gaseous InClBr2, name: dibromochloroindium
functional: ωB97X-D3(BJ)
Hirshfeld charge q(In): 0.59 e
Hirshfeld charge q(Cl): -0.23 e
Hirshfeld partial charge on each bromine atom: -0.18 e

CsCl-type IrGa (Pm-3m), DFT-r2SCAN optimised crystal structure
functional: hybrid DFT (HSE06)
ρ₀ × λ, isotropic constant electron mean free path: 20.9 ×10⁻¹⁶ Ω m²

one O atom filling a single Si vacancy 0.3 Å beneath the Ni/Si-terminated (111) facet of NiSi, shortest axis b, longest axis c, oxygen relaxes out of the lattice site
functional: BEEF-vdW on rescaled rev-vdW-DF2 geometries
remark: the same calculation in rev-vdW-DF2 missed its lab check on pure metals
O_Si defect formation energy with chemical potentials from gas-phase H2O minus H2 for O and the elemental solid for Si: 0.14 eV

isolated neutral P–Pt diatomic system, most stable electronic state found, E = 0 for the dissociated atoms
functional: scalar-relativistic Hartree-Fock
remark: not checked against measurements; lacks spin-orbit coupling, which matters here
pair interaction energy at an interatomic distance of 1 Å: 126.8 eV
pair interaction energy at an interatomic distance of 1.1 Å: 78.17 eV
pair interaction energy at an interatomic distance of 1.2 Å: 48.34 eV
pair interaction energy at an interatomic distance of 1.3 Å: 29.79 eV
pair interaction energy at an interatomic distance of 1.4 Å: 17.84 eV
pair interaction energy at an interatomic distance of 1.5 Å: 10.24 eV

CF3(ads) on a-SiO2, OH site density 4.1 /nm², coverage 0.69 per nm², reacted: split into CF2 (on O) and F (on Si), 1 C-F bond opened
functional: r2SCAN+rVV10
remark: this method missed its lab check; one small patch, and a learned potential made the glass; the surface is metastable, as it has a lower form; other products may be lower
reactive adsorption energy from the gas (negative if exothermic): -1.47 eV

polar orthorhombic (Pca21) HfO2 with Sr on 3.12% of the cation sites and compensating vacancies on 1.56% of the O sites, (001) film at -1% biaxial strain, one quasi-random Hf31SrO63 cell, uniform polarization reversal with oxygen crossing the cation planes, through Pbcm
functional: r2SCAN+rVV10
remark: this method missed its lab check; real films switch at far lower fields
E_c,int from the path's maximum slope, forward direction: 20.7 MV/cm
backward-switching intrinsic E_c, from the steepest gradient of the energy–polarization path: 19.7 MV/cm

polar orthorhombic Hf0.5Zr0.5O2 (space group 29) with cation-site Ca at 3.12% and compensating O vacancies on 1.56% of the O sublattice, Zr16Hf15CaO63 SQS (one configuration), (001) film strained biaxially by +3%, collective polarization reversal, anions crossing the cation planes, Pbcm-mediated
functional: HSE06 on r2SCAN+rVV10 geometries
remark: not checked against measurements
switching barrier E_b: 197.9 meV per formula unit

gaseous TiF4(py), name: tetrafluoro(pyridine)titanium
functional: PBE0-D3(BJ)//ωB97X-D3(BJ)
remark: not checked against measurements
vertical ionisation energy (VIE): 10.47 eV
first adiabatic ionization energy (cation fragmented but still loosely held together): 9.58 eV
vertical electron affinity (VEA): 0.76 eV
AEA to a weakly bound anionic complex of fragments: 1.16 eV
vertical electron detachment energy of the weakly bound anionic fragment complex: 3.01 eV

C (Fd-3m), Al on C's site next to interstitial H, in its lowest form at each charge
functional: DFT (r2SCAN)
Ω_rel at q = 0: 12.4 Å^3
(dE_f/dε_∥)_min over orientations, (001) biaxial strain, tension positive, q = 0: -651 meV/%
max. slope of formation energy vs. (001) biaxial tensile strain across orientational variants of the defect, charge 0: -574 meV/%
dE_f/dε for uniaxial stress ∥ [110] (ε > 0 in tension, q = 0, min. over orientations): -365 meV/%
maximum ∂E_form/∂ε over orientations, uniaxial tension along [110] with lateral relaxation, charge state 0: -201 meV/%

gaseous CrCl2⁺, quartet, cation of: chromium dichloride
functional: ωB97X-D3(BJ)
ω_1 (harmonic, 3 modes in ascending order): 94 1/cm
ω_2 (harmonic, 3 modes in ascending order): 464 1/cm
ω_3 (harmonic, 3 modes in ascending order): 581 1/cm

amorphous In2O3 (a-In2O3), O atom (bonded to 4 In; 3.69 Å from the defect) at interstitial H (charge +1; as a hydroxyl; nearest metals In at 2.6 Å, In at 2.6 Å, In at 2.6 Å, In at 3.1 Å and In at 3.5 Å)
functional: LAK on r2SCAN geometries
remark: such values missed their lab check; a learned potential made the glass
¹⁷O NMR quadrupolar coupling parameter C_Q: -2.61 MHz

Ti(OH)3-NHTi(OH)3 + H2SO4 reaction in water (Ti–N cleavage, cluster model of an oxidized Ti nitride surface), 3 extra explicit H2O, [preassociated etchant] = 1 M, via initial coordination of the entering group to the metal
functional: r2SCAN-D4/SMD//B3LYP-D4
remark: this method missed its lab check; the change with temperature is unreliable; rough, as its top isn't a saddle; the metal has fewer neighbors than in many solids, so may react far more easily than its film; the metal may hold too few waters; ωB97M-V's barriers on metals are below measured ones; forms with a further bridge, which can be much lower, were left out
log10(k_Eyring/s⁻¹) per bond at 80 °C with 1 mol/L pre-associated etchant: 7.2
log10(k_Eyring/s⁻¹) per bond at 160 °C with 1 mol/L pre-associated etchant: 8.5

non-crystalline In–Ga–Zn oxide with [In]:[Ga]:[Zn] = 2:2:1, In atom (with a share of the trapped electrons; neighbours O at 2.21, 2.21 and 2.26 Å; nearest metal In at 3.15 Å; 3.88 Å from the defect) at interstitial H (charge -1; as a hydroxyl; nearest metals In at 2.6 Å, In at 2.6 Å, In at 2.8 Å, Zn at 3.1 Å and In at 3.2 Å)
functional: HSE06 ΔSCF on r2SCAN geometries
remark: not checked against measurements; a learned potential made the glass; metals trap two of the electrons, and in HSE06 such forms are almost never as stable as charge +1; includes a lasting rearrangement of the glass; without the cell's charged background, about 0.2 eV higher per unit of positive charge
ΔBE(In 3d) relative to the In mean in the defect-free film: -0.25 eV

the (312) twin boundary in rutile SnO2
functional: DFT (r2SCAN)
remark: not checked against measurements
work of cohesion of the perfect crystal across the grain-boundary planes: 4.09 J m⁻²

Cl adatom on Si-terminated Mo5Si3(110)
functional: detailed balance with unit sticking on optB88-vdW//rev-vdW-DF2
remark: the same calculation in rev-vdW-DF2 missed its lab check on binding energies
log10(k_des/s⁻¹) at 200 °C: -26.3
log10(k_des/s⁻¹) at 300 °C: -19.2
log10(k_des/s⁻¹) at 400 °C: -14.2

aqueous [Cu(NH2OH)(OH)(H2O)3]⁺, square pyramidal, doublet, ligand bound by 1 amine N, protonated at O on N; ligand, in any protonation state: hydroxylamine
functional: ωB97M-V/SMD//B3LYP-D4 with no outer waters
Cu charge in Knizia's intrinsic atomic orbital scheme: 1.39 e
IAO charge on the NH2OH ligand: 0.04 e
mean IAO charge of the aqua ligands: 0.08 e
IAO fragment charge of the hydroxido ligand: -0.66 e
max q_IAO(H): 0.441 e
spin population on Cu: 0.71

indium-doped silicon (Fd-3m) with a substitutional dopant concentration of 9.2×10²⁰ cm⁻³ (1.85 at.%), neutral dopants in a periodic supercell, undoped r2SCAN lattice parameters, without SOC
functional: DFT (r2SCAN)
remark: not checked against measurements
unfolded spectral weight at the Fermi wave vector k_F: 67 %
indium admixture in the band at the Fermi energy: 14 %
replaced-atom character of the undoped band at the Fermi surface: 1.9 %

gas-phase reaction MoO2Br2 + Si(OH)(OSiH3)3 → MoO(OSi(OSiH3)3)(OH)Br2, second reactant: a molecular model of a lone silanol; surface modeled: silica
functional: r2SCAN-D4//ωB97X-D3(BJ)
remark: not checked against measurements
ΔH‡(298 K) relative to separated reactants on the singlet surface: 46.1 kJ/mol

tetragonal (P42/nmc) Hf0.5Zr0.5O2 with Ba on 3.12% of the cation sites and compensating vacancies on 1.56% of the O sites, clamped to the polar phase's (111) plane at +3% biaxial strain, in its own lowest orientation, one quasi-random Zr16Hf15BaO63 cell
functional: DFT (LDA)
remark: not checked against measurements; the tetragonal cell is distorted, and is tetragonal only on average
shortest cell edge in the pseudocubic setting: 5.110 Å
pseudocubic lattice parameter b_pc, with a_pc ≤ b_pc ≤ c_pc: 5.121 Å
maximum pseudocubic lattice parameter: 5.144 Å

silicon-rich hydrogenated amorphous silicon nitride (SiN:H) with 13% H (modelled as Si52N56H16), reaction Si-N + H2O → Si-OH + H-N of one molecule with one Si-N bond, at one 1.78 Å bond picked for a low transition state, with the attacked Si bonded to 3 N and 1 Si, and the leaving N to 3 Si at angles of 103° and 113° to the bond, with the molecule beside it, before it reacts
functional: r2SCAN+rVV10
remark: the glass is a bond-switching model
distance between the attacked Si and the leaving N: 1.83 Å
distance of the molecule's oxygen atom from the attacked silicon atom: 2.02 Å
O(molecule)–H(transferred) distance: 0.99 Å
interatomic distance between the departing N and the migrating H: 2.47 Å

bare Cu(111), reaction [C4H9S]* + AlMe3 → Me* + [C4H9S]AlMe2 (AlMe3 = trimethylaluminium) at a full inhibitor layer of butanethiol (bound by BuSH → C4H9S* + ½ H2; 6.1 per nm²), less one molecule per cell,, 1.48 nm² cell, gas at 10 Pa
functional: transition-state theory on rev-vdW-DF2//r2SCAN+rVV10
remark: not checked against measurements; with estimated vibrations
log10[k(250 °C)/s⁻¹] for the adsorbed precursor state reacting: 1.1

zinc-blende GaP (F-43m), vacancy of Ga next to a vacancy of P, charge +2, spin 1, about Cs symmetry, nucleus: P with 3 Ga at 2.35 to 2.36 Å, 3.67 Å from the atom with the most spin, mean of 2 alike
functional: hybrid DFT (HSE06)
remark: the isotropic part lacks core polarization
isotropic ³¹P hyperfine coupling constant: 252 MHz
³¹P anisotropic hyperfine coupling constant b (A∥ = a + 2b): 69.8 MHz

Si3Ge (P-4m2) with In on 1.56% of the Ge sites (1.9×10²⁰ cm⁻³), ordered alloy, periodic array of neutral dopants, at the undoped r2SCAN lattice, site symmetry -42m
functional: DFT (r2SCAN)
remark: not checked against measurements
interatomic distance from In averaged over its first nearest neighbors (1NN): 2.520 Å
In off-center displacement: 0.00 Å
average first-nearest-neighbor (1NN) distance at the host site prior to substitution: 2.396 Å

the gas-phase dissociative electron attachment e⁻ + SiH2Me → SiHMe⁻ + H
functional: PBE0-D3(BJ)//ωB97X-D3(BJ)
remark: not checked against measurements
minimum energy thermochemically required for the reaction at 0 K: 2.12 eV

bond scission in MoO2(NH)Br* to give MoO2Br* and NH* on a β-Mo2N(001) slab terminated by Mo and N atoms
functional: harmonic transition-state theory on optB88-vdW//rev-vdW-DF2
remark: the same calculation in rev-vdW-DF2 missed its lab check on barriers; the program warned about an electronic state
log10 k_fwd (s⁻¹) at 200 °C: 1.9
log10 k_fwd (s⁻¹) at 300 °C: 4.0
log10 k_fwd (s⁻¹) at 400 °C: 5.4

w-GaN:B with B at 4.17% of cation sites, (0001) film, -3% biaxial strain, one Ga46B2N48 SQS
functional: DFT (LDA)
remark: not checked against measurements
thickness-extensional coupling factor squared, k_t²: 0.5 %

amorphous Al2O3 with 7.2 OH/nm², MoO2Cl2 adsorbed on a full inhibitor layer of HCOOH (bound by HCOOH + OH* → CHO2* + H2O; 4.5 per nm²), 1.11 nm² surface unit cell, gas-phase pressure of 10 Pa
functional: transition-state theory on rev-vdW-DF2//r2SCAN+rVV10
remark: not checked against measurements; one patch of a glass that a learned potential made; the slab has a lower form; with estimated vibrations
log10 θ_eq of the intact molecule at 400 °C, neglecting reactions: -7.7

a free-standing (110) film of 16 cation layers cut from zinc blende (F-43m) AlN, indexed on a 4.4 × 4.4 × 4.4 Å cell, bare
functional: r2SCAN+rVV10
remark: not checked against measurements
mean bond length in cation plane 7 from each surface, averaged over both sides: 1.889 Å
mean bond length in cation plane 8 from each surface, averaged over both sides: 1.889 Å

abstraction reaction WCl5 + CH3 → WCl4 + CH3Cl in the gas phase
functional: transition-state theory with Eckart tunneling on ωB97M-V//ωB97X-D3(BJ)
remark: not checked against measurements; strong spin-orbit coupling is left out
common logarithm of the limiting high-pressure reaction probability per collision at 100 °C: -4.9
common logarithm of the limiting high-pressure reaction probability per collision at 200 °C: -4.5
common logarithm of the limiting high-pressure reaction probability per collision at 300 °C: -4.2
common logarithm of the limiting high-pressure reaction probability per collision at 400 °C: -4.0

single Sn atom on suspended single-layer 1H-TaS2 with one V_S in the top face, as adsorbed, incident from above
functional: rev-vdW-DF2
Bader charge of Sn: 0.53 e
Hirshfeld spin population of Sn, N↑ − N↓: 0.00 μB
M_tot: 0 μB
nearest-neighbor Sn–Ta distance: 3.16 Å

an extra Ni atom in amorphous SiO2, charge +2, Fermi level at mid-gap, mean over cells' lowest sites
functional: r2SCAN+rVV10 on r2SCAN geometries
remark: not checked against measurements; a learned potential made the glass
solution energy with bulk nickel as the reference state: 3.99 eV
insertion energy relative to an isolated Ni atom: -0.85 eV

HCOOH + Cl → HCOO + HCl reaction with all species adsorbed on Ru(0001)
functional: harmonic transition-state theory on r2SCAN+rVV10//rev-vdW-DF2
remark: the same calculation in rev-vdW-DF2 missed its lab check on barriers
log10 of the forward rate constant in site⁻¹ s⁻¹ at 200 °C and unit coverages: 3.2
log10 of the forward rate constant in site⁻¹ s⁻¹ at 300 °C and unit coverages: 4.8
log10 of the forward rate constant in site⁻¹ s⁻¹ at 400 °C and unit coverages: 5.9
log10 of the backward rate constant in site⁻¹ s⁻¹ at 300 °C and unit coverages: 11.5